DFT results

compound & space group & system & method & remark & result \\
\hline
YF3 & Pm-3m & - & r2SCAN meta-GGA & doubtful & hole mass (harmonic mean over directions) 4.331 m_e \\
Sn2SiGeO8 & Pm & - & DFT (PBE) & - & hole mass (harmonic mean over directions) 1.619 m_e; energy of mixing from SnSiO4 and SnGeO4 in the Pmn21 structure 3.203 meV/atom \\
ZnCd₂Hg₃Te₆ (zinc cadmium mercury telluride) & P1 & - & r2SCAN meta-GGA & - & hole mass (harmonic mean over directions) 0.107 m_e; energy of mixing from ZnHgTe2 and CdHgTe2 in the Cm structure 1.906 meV/atom \\
AlB₃N₂P₂ & P2₁/m & - & PBE+D3(BJ) & - & hole mass (harmonic mean over directions) 0.464 m_e \\
lead selenide & - & atomically thin sheet & revTPSS & - & hole mass (harmonic mean over directions) 0.134 m_e \\
Cs2RbTaO8 & I-42m & - & DFT-LDA & doubtful & hole mass (harmonic mean over directions) 5.730 m_e \\
MgCd₃Zn₄O₈ (magnesium cadmium zinc oxide) & P3m1 & - & DFT (PBEsol) & - & hole mass (harmonic mean over directions) 0.304 m_e; energy of mixing from CdZnO2 and MgZnO2 in the P3m1 structure -0.772 meV/atom \\
Cs₂MgZnF₆ (cesium magnesium zinc fluoride) & Fm3̄m & - & r2SCAN meta-GGA & doubtful & hole mass (harmonic mean over directions) 2.820 m_e \\